First-principles data

When Ta substituting for Hf in CaY2HfAs4 (P2/m) (1 in 4) is calculated with PET-OMat-S (machine-learned potential), the substitution energy is 1.91 eV.
When Pt substituting for Ge in Y5Ge3 (P63/mcm) (1 in 12) is calculated with HSE06, the substitution energy is 0.10 eV.
We ran PBEsol on Ag substituting for Cd in CdIn2O4 (I41/amd) (1 in 4) and found that its substitution energy is 3.14 eV.
We ran HSE06 on a Sn dopant on a P site (site 4 of 4) in P₄RuSi₄ (P1, no. 1) (1 of 24 replaced) (remark: doubtful: it includes the strain energy of another functional's geometry) and found that its substitution energy is 3.39 eV.
When a Re dopant on a Hf site in cotunnite hafnia (Pnma, no. 62) (1 of 8 replaced) is calculated with optB86b-vdW (remark: doubtful: it includes the strain energy of another functional's geometry), the substitution energy is 8.98 eV.
When a Si dopant on a Ti site in 1T-titanium(IV) sulfide (P3̄m1, no. 164) (1 of 9 replaced) is calculated with r²SCAN (remark: doubtful: it includes the strain energy of another functional's geometry), the substitution energy is 3.14 eV.
We ran MACE-MPA-0 (machine-learned potential) on Cd substituting for Au in MnPd9Au2 (P4/mmm) (1 in 8) and found that its substitution energy is -0.80 eV.
When a Zr dopant on a Ti site (site 2 of 3) in Co₆ScTi₅ (C2/m, no. 12) (1 of 10 replaced) is calculated with r²SCAN, the substitution energy is 0.42 eV.
We ran PBEsol on an Au dopant on a Si site in C40 chromium disilicide (P6₂22, no. 180) (1 of 18 replaced) (remark: doubtful) and found that its substitution energy is 2.43 eV.
We ran HSE06 on a Ca dopant on a Mg site (site 1 of 2) in HfMg₃Zr₁₂ (P4/mmm, no. 123) (1 of 6 replaced) and found that its substitution energy is 1.91 eV.
When a Sc dopant on a Nb site in niobium monoxide (Pm3̄m, no. 221) (1 of 12 replaced) is calculated with PBEsol, the substitution energy is -1.51 eV.
When a Cu dopant on a Fe site (16-fold site) in Fe₅Hf (F4̄3m, no. 216) (1 of 20 replaced) is calculated with HSE06 (remark: doubtful: it includes the strain energy of another functional's geometry), the substitution energy is 1.53 eV.
When a Ga dopant on a Co site in CoFe₂Ge (F4̄3m, no. 216) (1 of 8 replaced) is calculated with SevenNet-l3i5 (machine-learned potential), the substitution energy is 0.95 eV.
We ran rVV10 on As substituting for S (site 2 of 3) in Pt4S3Se4Te (P1) (1 in 6) and found that its substitution energy is 0.27 eV.
When a Zr dopant on a Sc site (site 1 of 2) in Sc₃Te₄ (Cmmm, no. 65) (1 of 12 replaced) is calculated with r²SCAN, the substitution energy is 1.12 eV.
We ran PBEsol on a P dopant on a Zn site in LiNbO3-type zinc metastannate (1 of 8 replaced) and found that its substitution energy is 2.52 eV.